Calculated properties

With r2SCAN meta-GGA, we obtain for a (111)-oriented surface of ZnNi(CN)4 [P4_2/mcm, no. 132] (half a plane of Ni termination above ZnCN, from the bulk band edges) a valence band maximum below the vacuum level of 6.99 eV.